First-principles data

Compound  Space group  Functional  Result  lab value
HfZr₂C₂N  P3m1  PET-OMAD-S (machine-learned potential)  ΔEf -1.35 eV/atom  -
MgZnO2  P-6m2  HSE06@PBE  theoretical electronic band gap 3.01 eV  Mg0.5Zn0.5O (alloy): band gap 4.5 eV (film, metastable solid solution)